Calculated properties

According to r²SCAN+rVV10, VSe4 in C2/c, #15 (T/K = 600) has a phonon frequency below which 50% of the heat is carried for a grain size of 100 nm of 41 1/cm and a phonon frequency below which 90% of the heat is carried for a grain size of 100 nm of 85 1/cm. According to r2SCAN, CaGe2O5 in P-1, #2 has a percent expansion of the a axis for 1% volume expansion of 0.52, a percentage b-axis strain at 1% volumetric strain of 0.12 and a Δc/c0 in percent at a ΔV/V0 of 1% of 0.36. At the r²SCAN+U level, AgCuFe2O4 in P-6m2 shows a square root of the per-axis mean-square displacement (MSD) of Ag at 0 K of 0.041 Å, a square root of the per-axis mean-square displacement (MSD) of Cu at 0 K of 0.050 Å, a square root of the per-axis mean-square displacement (MSD) of Fe at 0 K of 0.040 Å and a square root of the per-axis mean-square displacement (MSD) of O at 0 K of 0.053 Å. According to r2SCAN, BaSrNF in R3m, #160 (T/K = 300) has a frequency at 50% cumulative lattice thermal conductivity of 61 1/cm and a frequency at 90% cumulative lattice thermal conductivity of 159 1/cm. At the r2SCAN level, YCuS2 in P212121, #19 shows an electron–LO-phonon coupling constant αe of 1.03, an electron polaron binding energy Ep of 38 meV, an electron-polaron mass m_pol of 0.72 m_0, an αh of 1.50, an E_bind of the hole polaron of 55 meV and a polaron effective mass mp* (holes) of 1.6 m_0. According to HSE06 with spin–orbit coupling, electrons in Ba3Ir2H12 in P-3m1 has a (PF/τ)_max (300 K) of 20 ×10¹⁰ W/(m K² s), a (PF/τ)_max (600 K) of 34 ×10¹⁰ W/(m K² s) and a (PF/τ)_max (900 K) of 40 ×10¹⁰ W/(m K² s). At the HSE06 with spin–orbit coupling level, electrons in Mg3ZnO4 in Cm shows a thermoelectric power at 900 K and a carrier density of 1e+18 cm⁻³ of -498 uV/K, a thermoelectric power at 900 K and a carrier density of 1e+19 cm⁻³ of -303 uV/K and a thermoelectric power at 900 K and a carrier density of 1e+20 cm⁻³ of -128 uV/K. At the r2SCAN level, Cu4PtO5 in P2/m, #10 (T/K = 300) shows a frequency at 50% cumulative lattice thermal conductivity of 67 1/cm and a frequency at 90% cumulative lattice thermal conductivity of 164 1/cm. According to r2SCAN, MgPdAu2 in P4/mmm has a maximum phonon energy of 33 meV. At the r2SCAN level, SrGeS2 in Pm, #6 (T/K = 600) shows a cubic-to-harmonic force ratio in percent at classical thermal displacements of 28, a 4ph percentage of the scattering rate of heat-carrying modes of 13 and a coherence contribution to lattice thermal conductivity in percent of 14. According to r2SCAN, tetragonal praseodymium vanadate in I41/amd, #141 (T/K = 600) has a frequency at 50% cumulative lattice thermal conductivity of 62 1/cm and a frequency at 90% cumulative lattice thermal conductivity of 167 1/cm. According to r²SCAN with spin–orbit coupling, electrons in Ho2O2S in P-3m1 has a thermoelectric power at 900 K and a carrier density of 1e+18 cm⁻³ of -653 uV/K, a thermoelectric power at 900 K and a carrier density of 1e+19 cm⁻³ of -455 uV/K, a thermoelectric power at 900 K and a carrier density of 1e+20 cm⁻³ of -263 uV/K and a thermoelectric power at 900 K and a carrier density of 1e+21 cm⁻³ of -110 uV/K. At the r²SCAN+rVV10 level, Sr3Ga2As4 in C2/c shows a vibrational free energy F_vib at T = 50 K of 25 meV atom⁻¹, a vibrational free energy F_vib at T = 100 K of 20 meV atom⁻¹, a vibrational free energy F_vib at T = 200 K of -3 meV atom⁻¹, a vibrational free energy F_vib at T = 298 K of -38 meV atom⁻¹, a vibrational free energy F_vib at T = 600 K of -187 meV atom⁻¹ and a vibrational free energy F_vib at T = 1000 K of -445 meV atom⁻¹. At the r²SCAN with spin–orbit coupling level, conduction electrons in Sr3InP3 in Pnma, #62 shows a thermoelectric power at 600 K and a carrier density of 1e+18 cm⁻³ of -531 uV/K, a thermoelectric power at 600 K and a carrier density of 1e+19 cm⁻³ of -335 uV/K, a thermoelectric power at 600 K and a carrier density of 1e+20 cm⁻³ of -156 uV/K and a thermoelectric power at 600 K and a carrier density of 1e+21 cm⁻³ of -31 uV/K. According to r2SCAN, PTeO5 in Pnma, #62 has a formation energy from the elements of -1.56 eV atom⁻¹. According to r2SCAN, double perovskite Ba2ScNbO6 (T/K = 300) has a median mean free path Λ of thermal energy carriers of 15 nm, a thermal-conductivity-weighted median phonon group velocity of 3.4 km/s and a median lifetime of heat-carrying phonons of 6.2 ps. At the HSE06 with spin–orbit coupling level, CuAlTeSe in I212121, #24 shows a relaxation-time-normalized electrical conductivity of the undoped crystal at 900 K of 0.00011 ×10¹⁸ per Ω m s. At the r²SCAN+rVV10 level, ordered Hg0.25Zn0.75Te in Pmn21, #31 shows a mean on-site interatomic force constant (IFC) for Hg of 68 N/m, a mean on-site interatomic force constant (IFC) for Zn of 85 N/m and a mean on-site interatomic force constant (IFC) for Te of 120 N/m. According to r²SCAN+rVV10, defect chalcopyrite CdAl2Te4 in I-4 has a root mean square atomic displacement (Cd, ∥ c, 298 K) of 0.141 Å, a square root of the mean-square displacement (MSD) of Cd along an axis normal to c at 298 K of 0.132 Å, a root mean square atomic displacement (Al, ∥ c, 298 K) of 0.112 Å, a square root of the mean-square displacement (MSD) of Al along an axis normal to c at 298 K of 0.118 Å, a root mean square atomic displacement (Te, ∥ c, 298 K) of 0.115 Å and a square root of the mean-square displacement (MSD) of Te along an axis normal to c at 298 K of 0.116 Å. According to r²SCAN and r²SCAN+rVV10, MgInSb in Pnma, #62 has a highest polar longitudinal optical phonon frequency of 240 1/cm. According to HSE06 with spin–orbit coupling, holes in Bi2PdO4 in P4/ncc has a thermoelectric power at 300 K and a carrier density of 1e+18 cm⁻³ of 697 uV/K, a thermoelectric power at 300 K and a carrier density of 1e+19 cm⁻³ of 499 uV/K, a thermoelectric power at 300 K and a carrier density of 1e+20 cm⁻³ of 298 uV/K and a thermoelectric power at 300 K and a carrier density of 1e+21 cm⁻³ of 81 uV/K. At the r2SCAN level, sodium metaphosphate in P-1, #2 (T/K = 300) shows a median group velocity of heat-carrying phonons along the direction of lowest thermal conductivity of 1.9 km/s and a median relaxation time τ of the heat carriers in the most thermally resistive direction of 4.4 ps. According to r2SCAN, ordered Mg0.125Zn0.875Se in F-43m, #216 has a highest polar longitudinal optical phonon frequency of 320 1/cm. According to r2SCAN, AgAuSe4 in P2/c (remark: without LO-TO splitting) has a highest Γ-point phonon frequency of 245 1/cm.